First-principles data

At the r2SCAN ΔSCF on r2SCAN+rVV10 geometries level, an In atom (in Cl2In; bonded to 2 Cl, and to 3 Ir of the surface) of reacted InCl3 (split into Cl2In (on Ir) and Cl (on Ir)) on bare Ir(111) slab (coverage 0.98 per nm²) (remark: not checked against measurements; other products may be lower) shows a core-level In 3d5/2 binding-energy shift (relative to In bonded to 3 Cl in gaseous InCl3, after adding the adsorbate-free surface's work function) of -3.78 eV, an initial-state part of the In 3d5/2 shift (relative to In bonded to 3 Cl in gaseous InCl3, after adding the adsorbate-free surface's work function) of -0.75 eV and a final-state (screening) part of the In 3d5/2 shift (relative to In bonded to 3 Cl in gaseous InCl3, after adding the adsorbate-free surface's work function) of -3.03 eV.

At the HSE06 ΔSCF on r2SCAN+rVV10 geometries level, a surface In atom (bonded to 3 P, and to F of the adsorbate; 0.3 Å below the adsorbate-free surface's top heavy atom) beside reacted XeF2 (split into Xe (with no bond to the surface), F (on P) and F (on In)) on bare InP(110) surface (coverage 0.68 per nm²) (remark: its lab check passed, but had no case like this; other products may be lower) shows a core-level In 3d5/2 binding-energy shift (relative to the substrate's own line) of -0.17 eV.

At the PBEsol ΔSCF on r2SCAN+rVV10 geometries level, an In atom (in C6H15InN; bonded to 2 C, and to 3 Cu of the surface) of reacted (3-dimethylaminopropyl)dimethylindium (split into C6H15InN (on Cu) and CH3 (on Cu)) on bare Cu(111) slab (coverage 1.14 per nm²) (remark: not checked against measurements; other products may be lower) shows a core-level In 3d5/2 binding-energy shift (relative to In bonded to 3 C and N in gaseous InMe2(dmp), after adding the adsorbate-free surface's work function) of -0.51 eV.

At the r2SCAN ΔSCF on r2SCAN+rVV10 geometries level, an In atom (bonded to 3 Cl) of gaseous indium trichloride (InCl3) (isolated molecule) (remark: its lab check passed, but lacked some of these elements) shows a core-level In 3d5/2 binding-energy shift (relative to In bonded to 3 C in gaseous InMe3) of 2.80 eV, an initial-state part of the In 3d5/2 shift (relative to In bonded to 3 C in gaseous InMe3) of 2.69 eV and a final-state (screening) part of the In 3d5/2 shift (relative to In bonded to 3 C in gaseous InMe3) of 0.11 eV.

According to r2SCAN ΔSCF on r2SCAN+rVV10 geometries, a surface In atom (bonded to 4 O, and to 2 F of the adsorbate; 1.2 Å below the adsorbate-free surface's top heavy atom) beside reacted ClF3 (split into ClF2O (with O from the slab, on In) and F (on In)) on amorphous InGaZnO4 with 6.9 OH per nm² (coverage 0.86 per nm²) (remark: its lab check passed, but had no case like this; one small patch, and a learned potential made the glass; the surface is metastable, as it has a lower form; other products may be lower) has a core-level In 3d5/2 binding-energy shift (relative to the substrate's own line) of 0.33 eV, an initial-state part of the In 3d5/2 shift (relative to the substrate's own line) of -0.10 eV and a final-state (screening) part of the In 3d5/2 shift (relative to the substrate's own line) of 0.43 eV.

According to PBEsol ΔSCF on r2SCAN+rVV10 geometries, an In atom (in CH3In; bonded to C, and to N and Ga of the surface) of reacted InMe3 (split into CH3In (on Ga and N), CH3 (on N) and CH3 (on Ga)) on bare GaN(10-10) surface (coverage 1.01 per nm²) (remark: not checked against measurements; other products may be lower) has a core-level In 3d5/2 binding-energy shift (relative to In bonded to 3 C in gaseous InMe3) of -0.62 eV.

At the RPBE ΔSCF on r2SCAN+rVV10 geometries level, an In atom (bonded to 3 C, and to 3 Ru of the surface) of intact adsorbed InMe3 on Ru(0001)-(2×2) with 0.25 ML of O in hcp sites (coverage 0.99 per nm²) (remark: not checked against measurements; at best metastable, as a reacted form is lower) shows a core-level In 3d5/2 binding-energy shift (relative to In bonded to 3 C in gaseous InMe3, after adding the adsorbate-free surface's work function) of -2.31 eV.

At the HSE06 ΔSCF on r2SCAN+rVV10 geometries level, a surface In atom (bonded to 4 O and 2 F; 1.2 Å below the surface's top heavy atom; one of 3 alike) of bixbyite-phase In<sub>2</sub>O<sub>3</sub> (111) surface after fluorination (3.4 × 10¹⁴ bridging F atoms/cm²) (remark: its lab check passed, but had no case like this) shows a core-level In 3d5/2 binding-energy shift (relative to the substrate's own line) of 0.57 eV.

At the PBEsol ΔSCF on r2SCAN+rVV10 geometries level, an In atom (bonded to 3 C, and to O of the surface) of intact adsorbed InMe3 on α-cristobalite SiO<sub>2</sub> (101) with silanol number α<sub>OH</sub> = 4.9 nm⁻² (single silanols) (coverage 0.61 per nm²) (remark: not checked against measurements) shows a core-level In 3d5/2 binding-energy shift (relative to In bonded to 3 C in gaseous InMe3) of -1.04 eV.

At the r2SCAN ΔSCF on r2SCAN+rVV10 geometries level, an In atom (bonded to 3 N of the surface) of reacted InMe3 (split into In (on N) and 3 × CH3 (on Si)) on pristine β-Si<sub>3</sub>N<sub>4</sub>(0001) (coverage 0.67 per nm²) (remark: not checked against measurements; the surface is metastable, as it has a lower form; other products may be lower) shows a core-level In 3d5/2 binding-energy shift (relative to In bonded to 3 C in gaseous InMe3) of 0.60 eV, an initial-state part of the In 3d5/2 shift (relative to In bonded to 3 C in gaseous InMe3) of 2.25 eV and a final-state (screening) part of the In 3d5/2 shift (relative to In bonded to 3 C in gaseous InMe3) of -1.65 eV.

According to RPBE ΔSCF on r2SCAN+rVV10 geometries, an In atom (bonded to Ni of the surface) of reacted InCl3 (split into In (on Ni) and 3 × Cl (on Si)) on bare NiSi(010), in the setting Pnma, whose b is the shortest axis (coverage 0.89 per nm²) (remark: not checked against measurements; the thin slab distorts; the surface is metastable, as it has a lower form; other products may be lower) has a core-level In 3d5/2 binding-energy shift (relative to In bonded to 3 Cl in gaseous InCl3, after adding the adsorbate-free surface's work function) of -4.18 eV.

At the r2SCAN ΔSCF on r2SCAN+rVV10 geometries level, an In atom (in CH3In; bonded to C, and to 3 Co of the surface) of reacted InMe3 (split into CH3In (on Co) and 2 × CH3 (on Co)) on bare Co(0001) slab (coverage 1.19 per nm²) (remark: not checked against measurements; other products may be lower) shows a core-level In 3d5/2 binding-energy shift (relative to In bonded to 3 C in gaseous InMe3, after adding the adsorbate-free surface's work function) of -1.50 eV, an initial-state part of the In 3d5/2 shift (relative to In bonded to 3 C in gaseous InMe3, after adding the adsorbate-free surface's work function) of 1.72 eV and a final-state (screening) part of the In 3d5/2 shift (relative to In bonded to 3 C in gaseous InMe3, after adding the adsorbate-free surface's work function) of -3.22 eV.

At the PBEsol ΔSCF on r2SCAN+rVV10 geometries level, an In atom (in C2H6In; bonded to 2 C, and to 2 Ni and 2 Al of the surface) of reacted InMe3 (split into C2H6In (on Al and Ni) and CH3 (on Al and Ni)) on bare NiAl(110) surface (coverage 1.08 per nm²) (remark: not checked against measurements; other products may be lower) shows a core-level In 3d5/2 binding-energy shift (relative to In bonded to 3 C in gaseous InMe3, after adding the adsorbate-free surface's work function) of -2.00 eV.